Computed values

compound & space group & case & functional & remark & result \\
\hline
SiO2 & - & recoiling Si atom, α-quartz structure, bonded to 4 O, 180-atom cell at 0 K, kicked along [-0.76 1 -0.24 0.7], 9° from pointing at a bonded neighbour, on a line that passes 0.2 Å from the O atom 1.6 Å ahead, one trajectory after a recoil of 29.7 eV & r²SCAN molecular dynamics & - & potential energy over the perfect crystal's (at 37.07 fs) 19.67 eV; potential energy over the perfect crystal's (at 56.87 fs) 21.95 eV; potential energy over the perfect crystal's (at 82.84 fs) 19.47 eV; potential energy over the perfect crystal's (at 123.93 fs) 19.02 eV; potential energy over the perfect crystal's (at 185.37 fs) 16.88 eV; potential energy over the perfect crystal's (at 278.12 fs) 15.30 eV \\
SiGe & F-43m & Ge primary knock-on atom (PKA), one simulation of a primary knock-on atom with 4 bonds to silicon, 0 K cell of 144 atoms, launched with 13.1 eV roughly 3° off [111] and 68° from head-on toward a bonded neighbor, launch line passing 2.1 Å from the silicon atom 4.1 Å ahead & PBEsol on r²SCAN geometries & not checked against measurements & potential energy over the perfect crystal's (at the trajectory's highest frame) 8.45 eV \\
HfO2 & - & recoiling O atom, monoclinic baddeleyite structure, axes a < b < c, β = 99°, bonded to 4 Hf, 192-atom cell at 0 K, kicked about 3° off [010], 48° from pointing at a bonded neighbour, on a line that passes 0.4 Å from the O atom 2.7 Å ahead, one trajectory after a recoil of 24.8 eV & r²SCAN molecular dynamics & may be off, as a trajectory didn't conserve energy well & potential energy over the perfect crystal's (at 2.6 fs) 1.44 eV; potential energy over the perfect crystal's (at 3.91 fs) 3.17 eV; potential energy over the perfect crystal's (at 5.92 fs) 6.76 eV; potential energy over the perfect crystal's (at 8.84 fs) 11.46 eV; potential energy over the perfect crystal's (at 12.27 fs) 13.23 eV; potential energy over the perfect crystal's (at 18.71 fs) 14.87 eV \\
Si & Fd-3m & Si primary knock-on atom (PKA), one simulation of a primary knock-on atom with 4 bonds to silicon, 0 K cell of 144 atoms, launched with 22.6 eV roughly 3° off [-3-1-1] and 57° from head-on toward a bonded neighbor, launch line passing 0.2 Å from the silicon atom 4.5 Å ahead & PBEsol on r²SCAN geometries & not checked against measurements & potential energy over the perfect crystal's (at the trajectory's highest frame) 15.58 eV \\
Si3N4 & - & recoiling N atom, β-Si3N4 structure, on a threefold axis, bonded to 3 Si, 182-atom cell at 0 K, kicked about 3° off [11-20], 22° from pointing at a bonded neighbour, on a line that passes 0.2 Å from the N atom 4.8 Å ahead, one trajectory after a recoil of 32.6 eV & r²SCAN molecular dynamics & - & potential energy over the perfect crystal's (at 25.7 fs) 16.99 eV; potential energy over the perfect crystal's (at 39.37 fs) 25.14 eV; potential energy over the perfect crystal's (at 58.36 fs) 25.57 eV; potential energy over the perfect crystal's (at 87.66 fs) 19.46 eV; potential energy over the perfect crystal's (at 129.71 fs) 18.88 eV; potential energy over the perfect crystal's (at 195.67 fs) 18.17 eV \\
MgO & Fm-3m & Mg primary knock-on atom (PKA), primary knock-on atom with 6 bonds to O, given 61.6 eV of kinetic energy along [0.39 -0.47 -1], 32° from head-on with a bonded neighbor, aimed 1.1 Å wide of the O atom 1.8 Å ahead, one 184-atom simulation at 0 K & r²SCAN molecular dynamics & - & potential energy over the perfect crystal's (at 33.99 fs) 37.14 eV; potential energy over the perfect crystal's (at 50.71 fs) 39.79 eV; potential energy over the perfect crystal's (at 78.89 fs) 40.02 eV; potential energy over the perfect crystal's (at 114.62 fs) 36.78 eV; potential energy over the perfect crystal's (at 173.06 fs) 32.22 eV; potential energy over the perfect crystal's (at 256.71 fs) 24.53 eV \\
Al2O3 & - & Al primary knock-on atom (PKA), corundum structure, PKA coordinated by 6 O, 190-atom supercell at 0 K, recoil direction [0.05 0.95 -1 -0.04], 38° from the direction to a bonded neighbor, impact parameter 0.8 Å with the O atom 4.3 Å ahead, single trajectory, PKA energy 17.2 eV & HSE06 on r²SCAN geometries & not checked against measurements & potential energy over the perfect crystal's (at the trajectory's highest frame) 12.04 eV \\
SiC & F-43m & C primary knock-on atom (PKA), one simulation of a primary knock-on atom with 4 bonds to silicon, 0 K cell of 184 atoms, launched with 20.6 eV roughly 3° off [111] and 68° from head-on toward a bonded neighbor, launch line passing 1.6 Å from the silicon atom 3.2 Å ahead & PBEsol on r²SCAN geometries & not checked against measurements & potential energy over the perfect crystal's (at the trajectory's highest frame) 15.78 eV \\
AlN & P63mc & recoiling N atom, wurtzite structure, bonded to 4 Al, 192-atom cell at 0 K, kicked about 3° off [10-10], 59° from pointing at a bonded neighbour, on a line that passes 0.5 Å from the Al atom 3.6 Å ahead, one trajectory after a recoil of 15.7 eV & r²SCAN molecular dynamics & - & potential energy over the perfect crystal's (at 27.25 fs) 12.44 eV; potential energy over the perfect crystal's (at 39.06 fs) 13.24 eV; potential energy over the perfect crystal's (at 58.83 fs) 11.44 eV; potential energy over the perfect crystal's (at 88.91 fs) 12.08 eV; potential energy over the perfect crystal's (at 132.01 fs) 12.14 eV; potential energy over the perfect crystal's (at 196.1 fs) 12.15 eV \\
C & Fd-3m & C primary knock-on atom (PKA), primary knock-on atom with 4 bonds to C, given 56.3 eV of kinetic energy along [-1 -0.48 0.9], 16° from head-on with a bonded neighbor, aimed 0.4 Å wide of the C atom 1.5 Å ahead, one 184-atom simulation at 0 K & r2SCAN meta-GGA & not checked against measurements & potential energy over the perfect crystal's (at the trajectory's highest frame) 45.47 eV \\
GaAs & F-43m & As primary knock-on atom (PKA), PKA coordinated by 4 Ga, 144-atom supercell, 0 K, recoil about 3° off [110] and 33° from the direction to a bonded neighbor, impact parameter 0.2 Å with the As atom 4.0 Å ahead, single trajectory, PKA energy 27.1 eV & HSE06 on r²SCAN geometries & not checked against measurements & potential energy over the perfect crystal's (at the trajectory's highest frame) 20.67 eV \\